First-principles data

the gas-phase dissociative ionization e⁻ + WOCl4(PMe3) → WOCl4 + PMe3⁺ + 2 e⁻
functional: B2GP-PLYP-D3(BJ)//ωB97X-D3(BJ)
remark: not checked against measurements
thermochemical threshold energy at 0 K: 8.99 eV

dissociative ionization of gaseous TaCl5 into TaCl4 + Cl⁺ + 2 e⁻ by electron impact
functional: PBE0-D3(BJ)//ωB97X-D3(BJ)
remark: not checked against measurements
thermochemical threshold energy at 0 K: 16.61 eV

the gas-phase dissociative ionization e⁻ + Nb(SH) → Nb⁺ + SH + 2 e⁻
functional: B2GP-PLYP-D3(BJ)//ωB97X-D3(BJ)
remark: not checked against measurements; an atom's spin-orbit lowering may be too small
thermochemical threshold energy at 0 K: 10.30 eV

the gas-phase dissociative ionization e⁻ + Rh(acac)(chd) → Rh(chd)⁺ + acac + 2 e⁻, acac: acetylacetonato, chd: 1,3-cyclohexadiene
functional: r2SCAN-D4//ωB97X-D3(BJ)
remark: not checked against measurements
thermochemical threshold energy at 0 K: 10.43 eV

electron-induced dipolar dissociation of gaseous GeHBr3 into Br⁻ and GeHBr2⁺
functional: B2GP-PLYP-D3(BJ)//ωB97X-D3(BJ)
remark: not checked against measurements
thermochemical threshold energy at 0 K: 7.94 eV

the gas-phase dissociative electron attachment e⁻ + AlCl(NMe2)2 → AlCl(NMe2) + NMe2⁻
functional: PBE0-D3(BJ)//ωB97X-D3(BJ)
remark: not checked against measurements
thermochemical threshold energy at 0 K: 3.27 eV

the gas-phase ion-pair formation e⁻ + NiCpF → NiCp⁺ + F⁻ + e⁻
functional: r2SCAN-D4//ωB97X-D3(BJ)
remark: not checked against measurements
thermochemical threshold energy at 0 K: 8.85 eV

gas-phase dissociative electron attachment e⁻ + nBu → nPr + CH2⁻, parent molecule: butyl radical
functional: B2GP-PLYP-D3(BJ)//ωB97X-D3(BJ)
remark: not checked against measurements
thermochemical threshold energy at 0 K: 3.56 eV

the gas-phase dissociative electron attachment e⁻ + InCl(NMe3) → In(NMe3) + Cl⁻
functional: B2GP-PLYP-D3(BJ)//ωB97X-D3(BJ)
remark: not checked against measurements
thermochemical threshold energy at 0 K: 1.08 eV

gas-phase dissociative electron attachment e⁻ + PO(OMe) → P(OMe)⁻ + O
functional: r2SCAN-D4//ωB97X-D3(BJ)
remark: not checked against measurements
thermochemical threshold energy at 0 K: 6.39 eV

dissociative attachment of a free electron to SnH3(SH) (gas phase, products SnH2(SH)⁻ and H)
functional: r2SCAN-D4//ωB97X-D3(BJ)
remark: not checked against measurements
thermochemical threshold energy at 0 K: 0.74 eV

gas-phase dissociative ionization e⁻ + Ir(cod) → Ir + cod⁺ + 2 e⁻, cod: 1,5-cyclooctadiene
functional: PBE0-D3(BJ)//ωB97X-D3(BJ)
remark: not checked against measurements; includes a large, rough spin-orbit shift
thermochemical threshold energy at 0 K: 11.64 eV

SeOCl2 + O⁻ channel of DEA to gaseous SeO2Cl2
functional: B2GP-PLYP-D3(BJ)//ωB97X-D3(BJ)
remark: not checked against measurements
thermochemical threshold energy at 0 K: 0.76 eV

the gas-phase dissociative electron attachment e⁻ + ScHCl2 → ScCl2⁻ + H
functional: ωB97M-V//ωB97X-D3(BJ)
remark: not checked against measurements
thermochemical threshold energy at 0 K: 1.40 eV

the gas-phase dissociative ionization e⁻ + HfCl(OH) → Hf(OH) + Cl⁺ + 2 e⁻
functional: CCSD(T)//ωB97X-D3(BJ)
remark: not checked against measurements; the spin-orbit correction may lower a closed shell slightly too much
thermochemical threshold energy at 0 K: 18.09 eV

the gas-phase ion-pair formation e⁻ + ZnH(OH) → ZnH⁺ + OH⁻ + e⁻
functional: PBE0-D3(BJ)//ωB97X-D3(BJ)
remark: not checked against measurements
thermochemical threshold energy at 0 K: 10.53 eV